r²SCAN on r²SCAN+rVV10 geometries predicts that an isolated slab with 8 metal-atom layers built from bulk ferroelectric Pca21 Hf₀.₅Zr₀.₅O₂ in the (101) orientation (polar axis c, Hf and Zr in alternate planes, with 1 × (3 O replaced by 2 N) on each face per 37 Å² cell, faces named by its polarization as cut) (remark: not checked against measurements) has a ΔE_bulk of the parent phase relative to the m-phase (P21/c) of 54.6 meV per cation.
r2SCAN gives N on O's site in cubic Sc2O3 (space group Ia-3) (charge +4, C1 symmetry, local vibrational mode: the highest of 2) (remark: its lab check passed, but had no case like this) an isotopic shift in harmonic frequency on replacing the defect's ¹⁴N with ¹⁵N of -21.5 cm⁻¹.
r²SCAN+rVV10 on r²SCAN geometries gives decohesion between adjacent (210) planes in cubic AlNi (space group Pm3̄m) (cleaved between atomic layers 0.64 Å apart, one surface Ni-terminated and the other Al-terminated) (remark: not checked against measurements; r2SCAN probably overstates the clean faces' magnetism) a relaxed cleavage energy (sum over both faces, 1×1 cell) of 4.99 J/m², an unrelaxed cleavage energy (total for both faces) of 5.22 J/m² and an ideal cleavage strength (rigid separation, estimated at the opening where the r2SCAN stress peaks) of 28.9 GPa.
HISS predicts that missing O atom with S added, near the boundary of amorphous HfO₂ on amorphous In₂O₃ (a-HfO₂ side of interface 1, d = 2.0 Å) (remark: one site in one model; a lower state of another sort isn't counted; a lower structure may be missing; includes a wider rearrangement of the stack; not checked against measurements) has an Eb(S) at EF = EV of a-In₂O₃ (vs. free S atom, Eb > 0 means bound) of 12.67 eV and an energy required to remove the S atom to a free atom, with the Fermi level at midgap of amorphous In₂O₃ of 6.75 eV.
rev-vdW-DF2//r²SCAN+rVV10 gives the reaction Zr* + 4 F* + 4 Ga(NMe2)3(g) → Zr vacancy + Zr(NMe2)4(g) + 4 GaF(NMe2)2(g) at a top Zr atom (originally bonded to 6 F) on amorphous ZrF₄ model (surface unit cell of 1.39 nm²) (remark: r2SCAN+rVV10 missed its lab check on which materials etch; one site of one small amorphous model) an energy change of the overall reaction per etched atom of 4.33 eV.
r2SCAN gives a freestanding (001) thin film (t = 0.39 nm) of tetragonal NW₂ (space group I4₁/amd) (6-layer slab, W termination on both surfaces, cleavage plane 0.14 Å above the next N plane, 300 K, transport along the higher-conductance in-plane ⟨100⟩ direction) (remark: not checked against measurements) a ballistic Landauer conductance per unit width at μ − EF = -0.2 eV of 3.54 G₀/nm, a ballistic Landauer conductance per unit width at μ − EF = -0.1 eV of 3.44 G₀/nm, a ballistic Landauer conductance per unit width at μ − EF = +0.1 eV of 5.23 G₀/nm and a ballistic Landauer conductance per unit width at μ − EF = +0.2 eV of 5.80 G₀/nm.
RPBE predicts that O diffusion along the Σ13 (431)[1̄11] STGB in bcc W (remark: the same calculation in r2SCAN missed its lab check) has a ΔE_seg (reference: most stable solute site in bulk W, negative = segregation favored) of -2.78 eV.
RPBE on rescaled r²SCAN geometries predicts that O trapped at a vacancy of C in ZrC (space group Fm-3m) (remark: not checked against measurements) has a log10 of the vacancy concentration per host atom required to trap 50% of the O at 100 °C of -54.6, a log10 of the vacancy concentration per host atom required to trap 50% of the O at 400 °C of -29.7 and a log10 of the vacancy concentration per host atom required to trap 50% of the O at 800 °C of -18.2.